DFT results

PET-OMat-S (machine-learned potential) gives SnPbGe6Te8 (#8) a mean atomic volume of 30.0 A^3/atom.

DFT-r2SCAN predicts that LiCdPtSn (#216) has a formation energy of -0.51 eV atom⁻¹.